{"formula": "Li4CuI5", "sg": "#160", "xc": "r2SCAN+rVV10", "mean atoms-in-molecules (AIM) basin volume for Li [Å^3]": 4.0, "mean atoms-in-molecules (AIM) basin volume for Cu [Å^3]": 17.6, "mean atoms-in-molecules (AIM) basin volume for I [Å^3]": 54.3}
{"formula": "ordered BaMg0.5Zn3.5", "sg": "#115", "xc": "DFT (r2SCAN)", "mean atoms-in-molecules (AIM) basin volume for Ba [Å^3]": 27.6, "mean atoms-in-molecules (AIM) basin volume for Mg [Å^3]": 9.6, "mean atoms-in-molecules (AIM) basin volume for Zn [Å^3]": 23.4}
{"formula": "Nd3Cu4Sn4", "sg": "Immm", "xc": "DFT (r2SCAN)", "mean atoms-in-molecules (AIM) basin volume for Nd [Å^3]": 20.9, "mean atoms-in-molecules (AIM) basin volume for Cu [Å^3]": 16.8, "mean atoms-in-molecules (AIM) basin volume for Sn [Å^3]": 27.5}
{"formula": "CuTiVS4", "sg": "#51", "xc": "DFT (r2SCAN)", "mean atoms-in-molecules (AIM) basin volume for Cu [Å^3]": 13.2, "mean atoms-in-molecules (AIM) basin volume for Ti [Å^3]": 8.9, "mean atoms-in-molecules (AIM) basin volume for V [Å^3]": 9.6, "mean atoms-in-molecules (AIM) basin volume for S [Å^3]": 22.7}
{"formula": "Ni2NbGa", "sg": "#194", "xc": "DFT (r2SCAN)", "mean atoms-in-molecules (AIM) basin volume for Ni [Å^3]": 13.2, "mean atoms-in-molecules (AIM) basin volume for Nb [Å^3]": 13.8, "mean atoms-in-molecules (AIM) basin volume for Ga [Å^3]": 13.3}
{"formula": "Cs2Ba3I8", "sg": "C2/m", "xc": "r2SCAN+rVV10", "mean atoms-in-molecules (AIM) basin volume for Cs [Å^3]": 41.1, "mean atoms-in-molecules (AIM) basin volume for Ba [Å^3]": 29.9, "mean atoms-in-molecules (AIM) basin volume for I [Å^3]": 60.2}
{"formula": "Rb3La2AcSe6", "sg": "C2/m", "xc": "r2SCAN+rVV10", "mean atoms-in-molecules (AIM) basin volume for Rb [Å^3]": 29.4, "mean atoms-in-molecules (AIM) basin volume for La [Å^3]": 22.6, "mean atoms-in-molecules (AIM) basin volume for Ac [Å^3]": 26.1, "mean atoms-in-molecules (AIM) basin volume for Se [Å^3]": 42.2}
{"formula": "CuAl2-type FeGe2", "xc": "DFT (r2SCAN)", "mean atoms-in-molecules (AIM) basin volume for Fe [Å^3]": 11.4, "mean atoms-in-molecules (AIM) basin volume for Ge [Å^3]": 15.8}
{"formula": "Cs2CaH4", "sg": "#139", "xc": "DFT (r2SCAN)", "mean atoms-in-molecules (AIM) basin volume for Cs [Å^3]": 40.2, "mean atoms-in-molecules (AIM) basin volume for Ca [Å^3]": 14.5, "mean atoms-in-molecules (AIM) basin volume for H [Å^3]": 16.8}
{"formula": "CsYW2O8", "sg": "#164", "xc": "DFT (r2SCAN)", "mean atoms-in-molecules (AIM) basin volume for Cs [Å^3]": 36.6, "mean atoms-in-molecules (AIM) basin volume for Y [Å^3]": 12.7, "mean atoms-in-molecules (AIM) basin volume for W [Å^3]": 12.3, "mean atoms-in-molecules (AIM) basin volume for O [Å^3]": 20.1}
{"formula": "ScAgIn", "sg": "#189", "xc": "DFT (r2SCAN)", "mean atoms-in-molecules (AIM) basin volume for Sc [Å^3]": 12.6, "mean atoms-in-molecules (AIM) basin volume for Ag [Å^3]": 24.7, "mean atoms-in-molecules (AIM) basin volume for In [Å^3]": 24.5}
{"formula": "CaLa4Te5", "sg": "#139", "xc": "r2SCAN+rVV10", "mean atoms-in-molecules (AIM) basin volume for Ca [Å^3]": 15.1, "mean atoms-in-molecules (AIM) basin volume for La [Å^3]": 24.8, "mean atoms-in-molecules (AIM) basin volume for Te [Å^3]": 44.0}